NaCl-type scandium phosphide
functional: LDA
B_0: 111 GPa

W2MoV3Si3 (I4mm, tetragonal)
functional: PET-MAD-S 1.6 (machine-learned potential)
B_0: 200 GPa

TaO2 (tantalum dioxide) (Pa-3, cubic)
functional: r2SCAN
B_0: 291 GPa

Zr3Si3N8 (P-6)
functional: PET-OMat-S+D3(BJ) (machine-learned potential)
B_0: 104 GPa